First-principles data

We ran optB86b-vdW on silver bismuth telluride in R3̄m and found that its crystal density is 8.15 g/cm^3, its energy relative to the most stable decomposition products is 12 meV/atom and its DOS(EF) is 0.14 per eV per atom. When AgBiTe2 (phase not stated) is measured, the density is 8.14 g/cm³ (X-ray density). When antiperovskite Sr₃GeO in Pnma is calculated with Boltzmann equation in the hybrid HSE06, the ratio of coherences' conductivity κC to total lattice thermal conductivity at 300 K (Boltzmann equation, HSE06) is 15.92 %, the lattice thermal conductivity anisotropy ratio κ_max/κ_min at 300 K (BTE, HSE06) is 1.05, the smallest eigenvalue of κ_lat (HSE06, phonon BTE, T = 300 K) is 1.92 W/m-K, the average phonon broadening relative to mode frequency at 300 K from the BTE with the HSE06 hybrid functional is 2.95 % and the directionally averaged HSE06 κL at 300 K is 2 W/m-K. We ran Eliashberg theory (on r2SCAN's linear response, with PBEsol's spin-orbit correction) on Zr₂TlIn in P4/mmm (spin-orbit: if heavy) and found that its isotropic Eliashberg Tc is 0.0 K, its anisotropic Eliashberg Tc (r2SCAN, with any spin-orbit correction) is 0.2 K, its λ is 0.35, its Allen-Dynes logarithmic average frequency ωln (r2SCAN, any SOC correction included) is 13.3 meV, its r2SCAN electronic specific heat coefficient γ, including any spin-orbit correction is 7.45 mJ/(mol K²) and its product λ⟨ω²⟩ of EPC constant and mean square phonon frequency in r2SCAN, with any SOC correction is 86 meV². When Sc₃Cu₂Hg₄ in P6̄ is calculated with r²SCAN, the average volume per atom is 19.0 Å3/atom. We ran r2SCAN+rVV10 on Pb₅Se₆ in C2/m and found that its shear modulus is 16 GPa and its elastic modulus is 42 GPa. When Si₃As₄ in P4̄3m is calculated with r2SCAN+rVV10, the maximum directional lattice thermal conductivity at 300 K from the Boltzmann transport equation with r2SCAN is 20.43 W/m-K. When Mg₂RhSi in P6₃/mmc is calculated with r²SCAN, the compression modulus is 100 GPa. We ran Boltzmann transport in two models of scattering (r2SCAN's bands fitted to HSE06's, with spin-orbit coupling) on BiSb₃Te₆ in R3m (temperature: 600, bands: hse06, doping: 19) and found that its dual-sign Seebeck coefficient at 600 K is -46 μV/K.